First-principles data

With optB88-vdW, we obtain for CaIrGaAl (#160) an atomic volume of 20.9 A^3/atom.
With MACE-MPA-0 (machine-learned potential), we obtain for BaSrPtGa (#160) (remark: without LO-TO splitting) an ω_max(Γ) of 152 cm⁻¹.